Sr3ScRhO6 (space group R-3c), In substituting for Sr, 1 in 12 by DFT-r2SCAN → unit-cell parameter a 9.681 angstrom, lattice parameter c 11.01 angstrom, doped-site bond distance d<sub>avg</sub>, averaged over the 8 nearest neighbours 2.651 angstrom, ΔV/V (per-atom volumes) -0.090 %
In<sub>4</sub>Ga<sub>2</sub>PAs<sub>5</sub> (space group P1, triclinic), tin substituting for indium (Sn<sub>In</sub>) (site 1 of 4), 1 in 12 by DFT-r2SCAN → unit-cell parameter a 4.200 angstrom, cell length b 8.383 angstrom, lattice parameter c 9.438 angstrom, doped-site bond distance d<sub>avg</sub>, averaged over the 4 nearest neighbours 2.642 angstrom, ΔV/V (per-atom volumes) 0.935 %
Ti<sub>2</sub>V<sub>2</sub>Cu (space group Fmmm, orthorhombic) by DFT-r2SCAN → unit-cell parameter a 4.304 angstrom, cell length b 4.308 angstrom, lattice parameter c 15.47 angstrom, density 6.045 g/cm³, average nearest-neighbor distance 2.623 angstrom, average nearest-neighbor distance around Cu (CN = 8) 2.680 angstrom
Ca<sub>3</sub>MgPd<sub>8</sub> (space group R3m, rhombohedral), hafnium substituting for calcium (Hf<sub>Ca</sub>) (next to 3 Ca, 1 Mg and 12 Pd), 1 in 12 by DFT-r2SCAN → unit-cell parameter a 5.363 angstrom, lattice parameter c 26.35 angstrom, doped-site bond distance d<sub>avg</sub>, averaged over the 16 nearest neighbours 3.164 angstrom, ΔV/V (per-atom volumes) -0.557 %